compound	case	functional	remark	pre-reaction adsorption energy, negative for a bound state [eV]	ΔE_rxn (separated reactants → separated products) [eV]	reaction energy to the adsorbed products, referenced to the separated reactants, excluding desorption [eV]	energy to desorb the gaseous product [eV]
fluorinated α-Al2O3(0001), with 10.2 F per nm²	ligand transfer F* + GeCl4 → Cl* + GeFCl3, which hands Cl to a top Al atom (originally bonded to 2 O and 2 F), 1.37 nm² cell	rev-vdW-DF2//r²SCAN+rVV10	not checked against measurements; the starting site has a lower form	-0.30	0.32	-0.19	0.51